compound, space group, system, theory, result
La4YSe5, I4/mmm, "Cl substituting for Se (next to 6 La), 1 in 25", DFT (PBEsol), density of states N(E) averaged over approximately EF ± 0.4 eV 0.579 states/eV per atom
Fe3Al2Ge, "P6_3/mmc, no. 194", "point defect Cu_{Fe}, 1 in 18", DFT (r2SCAN), density of states N(E) averaged over approximately EF ± 0.4 eV 0.475 states/eV per atom; spin polarization near the Fermi level -16.86 %; net μ_spin per cell 32.02 μ_B; maximum spin magnetic moment on a single atom 2.186 μ_B